DFT results

1. BaSrNb2O6 (P4/mmm): r2SCAN meta-GGA elastic shear modulus 94 GPa, elastic modulus (E) 243 GPa
2. La4Rh2Br3 (R-3m): r2SCAN+D4 elastic shear modulus 14 GPa, elastic modulus (E) 35 GPa